We ran r2SCAN+rVV10 on the reaction O-H* + O-VOCl2* → (O)2VOCl* + HCl (later ligand exchange; following O-H* + VOCl3 → O-VOCl2* + HCl; the grafted V is bonded to one O of the surface) on amorphous SiO2 with 4.1 OH per nm² (1.45 nm² cell) (remark: one patch of a glass that a learned potential made) and found that its length of the new V-O bond in the product is 1.78 Å. We ran optB88-vdW//rev-vdW-DF2 on SiCl4 adsorbed on Si-terminated NbSi2(10-12) precovered with 6.5 Br per nm² (1.53 nm² cell) (remark: the same calculation in rev-vdW-DF2 missed its lab check on clean surfaces; the surface itself rearranges) and found that its adsorption energy (negative if bound) is -0.49 eV and its change in adsorption energy from the clean surface (positive if weaker) is 0.03 eV. We ran ωB97X-D3(BJ) on the gas-phase protolysis Ru(CH3)Cp(CO)2 + N2H4 → Ru(NH2NH)(CH3)(CO)2 + CpH and found that its reaction entropy at 298 K and 1 bar is 20.8 J/(mol K) and its zero-point contribution to the reaction enthalpy is -4.1 kJ/mol. We ran r2SCAN on a Ga vacancy near the SiO2/GaN(1-100) interface (6.2 Å into the GaN from interface 2, at a site bonded to 4 N) (remark: one site in one model; a metastable level in HSE06; the defect moves or rebonds away from this site; a broken-symmetry spin state; the same calculation in HSE06 missed its lab check) and found that its transition level above valence band of GaN (+2/+1) is 0.10 eV. When CH3OH adsorbed on Si-terminated ZrSi2(021) (axes c < a < b) is calculated with detailed balance with unit sticking on r2SCAN+rVV10//rev-vdW-DF2 (remark: the same calculation in rev-vdW-DF2 missed its lab check on binding energies), the log10 of the desorption rate constant in s⁻¹ (200 °C) is 8.2, the log10 of the desorption rate constant in s⁻¹ (300 °C) is 9.6 and the log10 of the desorption rate constant in s⁻¹ (400 °C) is 10.4. We ran r2SCAN ΔSCF on r2SCAN+rVV10 geometries on a surface F atom (bonded to Hf; 0.5 Å below the adsorbate-free surface's top heavy atom) beside intact adsorbed MeSH on F-terminated m-HfO2(-111) (18.3 F nm⁻²) (coverage 0.76 per nm²) (remark: its lab check passed, but had no case like this; the surface is metastable, as it has a lower form; a bond of the surface opens) and found that its core-level F 1s binding energy (from the vacuum level of the adsorbate-free surface, calibrated to one measured line) is 691.16 eV. We ran ωB97M-V//r2SCAN+rVV10 on the reaction Sn(NH2)* + F* + NH3(g) → Sn(NH2)2* + HF(g) at a top Sn atom (originally bonded to 6 F) on (001)-oriented SnF4 surface (1.65 nm² cell) (remark: not checked against measurements) and found that its reaction energy of the ligand's uptake is 0.09 eV. We ran PBEsol on polar orthorhombic (Pca21) ZrO2 with Ca on 6.25% of the cation sites and Mo on 6.25% of the cation sites (stress-free, one quasi-random Zr28Ca2Mo2O64 cell, uniform polarization reversal with oxygen crossing the cation planes, through Pbcm) (remark: the same calculation in r2SCAN+rVV10 missed its lab check; real films switch at far lower fields) and found that its intrinsic coercive field from the path's steepest slope (forward) is 14.5 MV/cm and its intrinsic coercive field from the path's steepest slope (backward) is 14.0 MV/cm. When a Cl atom (bonded to Si) of intact adsorbed SiH3Cl on clean (110) surface of molybdenum (coverage 0.89 per nm²) is calculated with RPBE ΔSCF on r2SCAN+rVV10 geometries (remark: not checked against measurements; at best metastable, as a reacted form is lower), the core-level Cl 2p3/2 binding-energy shift (relative to Cl bonded to Si in gaseous SiH3Cl, after adding the adsorbate-free surface's work function) is -2.41 eV. When Y_{Ge}-N_{O} in hexagonal GeO2 (in its lowest form at each charge) is calculated with r2SCAN (remark: the pair may not be bound; the supercell may bias an open shell's anisotropy; not checked against measurements), the lowest principal value of the elastic dipole (positive if it expands the crystal) (charge -1, Fermi level at the valence band top) is 1.8 eV, the middle principal value of the elastic dipole (positive if it expands the crystal) (charge -1, Fermi level at the valence band top) is 5.2 eV and the highest principal value of the elastic dipole (positive if it expands the crystal) (charge -1, Fermi level at the valence band top) is 9.2 eV. We ran r2SCAN+rVV10 on the reaction N-H* + SiMe3(NMe2) → N-SiMe3* + HNMe2 (first ligand exchange) on θ-TaN(0001) capped by a complete NH layer in place of the next N plane (0.89 nm² cell) (remark: its electronic state is in doubt) and found that its H-N distance at the transition state (a bond that the reaction forms) is 1.03 Å, its Si-N distance at the transition state (a bond that the reaction forms) is 2.32 Å, its N-H distance at the transition state (a bond that the reaction breaks) is 2.23 Å, its Si-N distance at the transition state (a bond that the reaction breaks) is 1.99 Å and its lower bound on the transition state's imaginary frequency is 116 cm-1. When a surface Cu atom (bonded to 2 H and 8 Cu; 0.1 Å above the adsorbate-free surface's top heavy atom) beside the adsorbed product of the step H2 → H* + H* (H2 dissociates at a bond to H) on clean (100) surface of copper (coverage 0.99 per nm²) is calculated with r2SCAN+rVV10 (remark: the product may have lower forms), the bond length Cu-H is 1.83 Å, the shortest bond length Cu-Cu is 2.50 Å and the longest bond length Cu-Cu is 2.56 Å. We ran optB88-vdW//rev-vdW-DF2 on CH3CH(CH3)OH on CH2CHCH2/Rh(111) at a precoverage of 3.0 CH2CHCH2/nm² (1.01 nm² cell) (remark: the same calculation in rev-vdW-DF2 missed its lab check on clean surfaces) and found that its adsorption energy (negative if bound) is -0.79 eV. When a Zn atom (neighbours O at 1.97, 2.00 and 2.06 Å; H at 1.63 Å; nearest metal Zn at 2.89 Å; 1.63 Å from the defect) at an O vacancy with one H 3.4 Å away (charge -1; as H on metal; the missing O was bonded to 4 Zn; the metals nearest to the vacant site are In at 1.8 Å, Zn at 1.9 Å, Zn at 1.9 Å, Zn at 2.7 Å and Zn at 3.1 Å) in amorphous In-Zn oxide (In:Zn = 1:3) is calculated with HSE06 on r2SCAN geometries (remark: such values missed their lab check; a learned potential made the glass; it may ionize in a larger cell; metals trap two of the electrons, and in HSE06 such forms are almost never as stable as charge +1; the sign means little, as η is near 1), the quadrupole coupling C_Q of ⁶⁷Zn is -18.3 MHz and the field-gradient asymmetry η is 0.94. We ran RPBE//rev-vdW-DF2 on SiHBr3(ads) → SiBr3(ads) + H(ads) on Si-terminated Mo5Si3(110) (remark: the saddle is mainly another motion than the bond's breaking) and found that its energy of the transition state relative to the gas-phase reactant is 0.52 eV. We ran HSE06 (partly with r2SCAN force constants) + T-matrix and Boltzmann transport on the point defect Sb_{In} in ZnInGaO4 (R3m, No. 160) (ordered model, charge +2, no free-carrier scattering, 1e20 defects/cm³, 300 K, relaxation-time approximation) (remark: the same calculation in r2SCAN missed its lab check on dopants that give free carriers; the defect's scattering is probably a little low; the real, disordered material conducts heat much less well) and found that its phonon mean free path (below which 50% of the heat is carried) is 170 nm. We ran HSE06 on a regular Si-Si bond site with nitrogen added near the interface between SiO2 and a (001)-oriented Si substrate (model 3) (1.6 Å into the Si from interface 1) (remark: one site in one model; its rebonding leaves an atom further out short of a bond; not checked against measurements) and found that its binding energy (positive if bound) relative to a free N atom (charge 0 before and after) is 5.60 eV and its binding energy (positive if bound) relative to a free N atom (Fermi level at the CBM of Si) is 6.01 eV. We ran r2SCAN molecular dynamics on a primary W recoil in WSe2 (2H polytype, bonded to 6 Se, 150-atom cell at 0 K, at r2SCAN+rVV10's lattice, kicked along [-0.32 1 -0.68 -0.47], 16° from pointing at a bonded neighbour, on a line that passes 0.7 Å from the Se atom 2.4 Å ahead) and found that its farthest excursion of the struck atom (after a recoil of 6.91 eV) is 0.80 Å, its farthest excursion of the struck atom (after a recoil of 9.95 eV) is 1.00 Å, its farthest excursion of the struck atom (after a recoil of 14.3 eV) is 1.89 Å, its farthest excursion of the struck atom (after a recoil of 17.2 eV) is 2.58 Å, its farthest excursion of the struck atom (after a recoil of 20.6 eV) is 3.04 Å and its farthest excursion of the struck atom (after a recoil of 24.8 eV) is 3.63 Å. We ran r2SCAN on vacancy-mediated Ta diffusion in Mo3Al (Pm-3n, No. 223) (on Mo's site, paired with a vacancy of Mo, rich limits set by the pure elements or spontaneous vacancies, ignoring other compounds) (remark: this method missed its lab check; an upper bound; diffusion in real samples may be far faster) and found that its activation energy of diffusion with equilibrium vacancies (Mo-rich) is 6.91 eV and its activation energy of diffusion with equilibrium vacancies (Al-rich) is 6.57 eV. When the removal of one surface atom as SiO(g) on rearranged form of bare C54-TiSi2(001), after adsorbing 15.3 O per nm² (1.57 nm² cell) is calculated with r2SCAN+rVV10 (remark: not checked against measurements; a rebuilt layer, which a real surface needn't reach; an upper bound; r2SCAN+rVV10's magnetism here may be an artefact), the removal energy (at the easiest site found, with any ligands taken from the surface) is 5.58 eV. When In vacancy close to the In0.5Ga0.5As(110)/Al2O3 interface (7.0 Å into the In0.5Ga0.5As from interface 2, the lower (110) face of In0.5Ga0.5As against Al2O3, at a site bonded to 4 As) is calculated with r2SCAN (remark: one site in one model; shallow levels aren't counted; the defect moves or rebonds away from this site), the stable charge across the gap of In0.5Ga0.5As is 1 e. When an In atom (bonded to 5 O; 2.83 Å from the defect) at interstitial H (charge -1; as a hydroxyl; nearest metals In at 2.6 Å, In at 2.6 Å, In at 2.8 Å, In at 2.9 Å and In at 3.3 Å) in amorphous In-Ga oxide (In:Ga = 2:1) is calculated with HSE06 on r2SCAN geometries (remark: such values missed their lab check, which had only other elements; a learned potential made the glass; metals trap two of the electrons, and in HSE06 such forms are almost never as stable as charge +1), the quadrupole coupling C_Q of ¹¹⁵In is 159 MHz. We ran optB88-vdW//rev-vdW-DF2 on CH3CH(CH2)CH3 on the Al-terminated (100) surface of NiAl (remark: the same calculation in rev-vdW-DF2 missed its lab check) and found that its formation energy (against CH4(g) and H2(g)) is 1.40 eV. When Ca on Al's site next to a vacancy of N in wurtzite AlN (P63mc) (charge +1, spin 1/2, about Cs symmetry, nucleus: N with 4 Al at 1.82 to 1.90 Å, 1.82 Å from the atom with the most spin, mean of 2 alike) is calculated with HSE06, the principal ¹⁴N hyperfine value (smallest in size) is 4.81 MHz, the principal ¹⁴N hyperfine value (middle in size) is 4.85 MHz, the principal ¹⁴N hyperfine value (largest in size) is 9.83 MHz and the core-polarization part of the isotropic ¹⁴N hyperfine coupling is -1.46 MHz.